DFT results

With DFT-PBEsol, we obtain for Al lattice sites left vacant at random in RhAl (rhodium aluminide) (space group Pm-3m, cubic) (c = 2.8/100 per lattice site, or 6% relative to Al sites only) a typical d_NN(Al–Al) of 2.93 Å, a typical distance d(Al–Rh) to the closest Rh atom of 2.53 Å and a typical d_NN(Rh–Rh) of 2.95 Å. Calculations on Mo lattice sites left vacant at random in Mo3Al (space group Pm-3n, cubic) (c = 6.2/100 per lattice site, or 8% relative to Mo sites only) with DFT-PBEsol yield a typical d_NN(Al–Al) of 4.10 Å, a typical distance d(Al–Mo) to the closest Mo atom of 2.68 Å and a typical d_NN(Mo–Mo) of 2.44 Å. Calculations on Al randomly substituted for W in W (tungsten) (space group Im-3m, cubic) (6.0 for every 100 atomic sites of the perfect crystal) with DFT-PBEsol yield a typical d_NN(Al–Al) of 3.23 Å, a typical distance d(Al–W) to the closest W atom of 2.72 Å and a typical d_NN(W–W) of 2.69 Å. Calculations on Al lattice sites left vacant at random in CuAl (space group C2/m, monoclinic) (c = 6.0/100 per lattice site, or 12% relative to Al sites only) with DFT-PBEsol yield a typical d_NN(Al–Al) of 2.82 Å, a typical distance d(Al–Cu) to the closest Cu atom of 2.44 Å and a typical d_NN(Cu–Cu) of 2.50 Å. Calculations on randomly placed Al vacancies in TiAl (space group P4/mmm) (5.9 per 100 lattice sites, or 12% of the Al sites) with DFT-PBEsol yield a typical d_NN(Al–Al) of 2.78 Å, a typical distance d(Al–Ti) to the closest Ti atom of 2.77 Å and a typical d_NN(Ti–Ti) of 2.78 Å. With DFT-PBEsol, we obtain for antisite disorder in OsAl (space group Pm-3m) (long-range order parameter 0.00, where 1 is ordered and 0 random) (remark: the lattice partly rebuilt itself on relaxing; a cell changed shape, which a film might not allow) a typical d_NN(Al–Al) of 2.66 Å, a typical distance d(Al–Os) to the closest Os atom of 2.57 Å and a typical d_NN(Os–Os) of 2.65 Å.